Computed values

## reaction Ru(C6H6)(chd)* → Ru(chd)* + C6H6* on Ru(0001) precovered with 7.5 O per nm², 1.59 nm² cell, chd: 1,3-cyclohexadiene
rev-vdW-DF2 results
remark: this method missed its lab check on clean surfaces' barriers; DFT didn't follow the whole path; the saddle is mainly another motion than the bond's breaking
activation energy from the adsorbed reactant: 1.20 eV

## the reaction CCCHO* → CCCO* + H* on Cu(111)
r2SCAN+rVV10//rev-vdW-DF2 results
remark: the same calculation in rev-vdW-DF2 missed its lab check
activation energy from the adsorbed reactant: 1.25 eV

## CHCNH* dissociation into CNH* and CH* on Rh(111)
r2SCAN+rVV10//rev-vdW-DF2 results
remark: the same calculation in rev-vdW-DF2 missed its lab check; the slab's lower magnetic state isn't used
activation energy from the adsorbed reactant: 0.71 eV

## the reaction HMe-amd* → Me-amd* + H* on Al/Sc-terminated Al3Sc(111), HMe-amd: N,N'-dimethylacetamidine, Me-amd: N,N'-dimethylacetamidinate
rev-vdW-DF2 results
remark: this method missed its lab check
activation energy from the adsorbed reactant: 0.75 eV
E<sub>TS</sub> − E(gas-phase reactant): -0.99 eV

## decomposition SiClI<sub>2</sub>* → SiClI* + I* over Si-terminated IrSi(011), indexed with b < a < c
rev-vdW-DF2 results
remark: this method missed its lab check
activation energy from the adsorbed reactant: 0.02 eV

## CHCC* dissociation into CH* and C2* on W(110)
rev-vdW-DF2 results
remark: this method missed its lab check
activation energy from the adsorbed reactant: 0.34 eV

## dissociation of adsorbed C<sub>2</sub>H<sub>6</sub> into adsorbed C<sub>2</sub>H<sub>5</sub> and adsorbed H on the Ru/Si-terminated (110) surface of CsCl-type RuSi
rev-vdW-DF2 results
remark: this method missed its lab check
activation energy from the adsorbed reactant: 0.99 eV
E<sub>TS</sub> − E(gas-phase reactant): 0.74 eV

## dissociation of adsorbed SiH<sub>2</sub>F<sub>2</sub> into adsorbed SiH<sub>2</sub>F and F on Mo(111)
RPBE//rev-vdW-DF2 results
remark: it probably has a faster way to split
activation energy from the adsorbed reactant: 0.17 eV
E<sub>TS</sub> − E(gas-phase reactant): -0.69 eV

## the reaction CH3CH2CH2* → CH3CH2CH* + H* on Ni/Si-terminated NiSi(111)
RPBE//rev-vdW-DF2 results
remark: the barrier may be too low, as DFT didn't follow the whole path
activation energy from the adsorbed reactant: 1.47 eV

## the reaction Hf(HBr)(NH)* → Hf(NH)* + HBr* on Hf/N-terminated HfN(100)
optB88-vdW//rev-vdW-DF2 results
remark: the same calculation in rev-vdW-DF2 missed its lab check; the program warned about an electronic state; a pose with a barely broken bond is lower; a lower path, on which other bonds change too, may exist; a reactant or product has no intact minimum
activation energy from the adsorbed reactant: 0.54 eV

## bromine loss from adsorbed SiH<sub>2</sub>Br (SiH<sub>2</sub>Br* → SiH<sub>2</sub>* + Br*) on the Mo/Si-terminated (110) slab of tetragonal MoSi<sub>2</sub>
rev-vdW-DF2 results
remark: this method missed its lab check
activation energy from the adsorbed reactant: 0.13 eV

## the reaction CH3NH* → CH3N* + H* on Al-terminated θ-CuAl2(001)
optB88-vdW//rev-vdW-DF2 results
remark: the same calculation in rev-vdW-DF2 missed its lab check
activation energy from the adsorbed reactant: 1.12 eV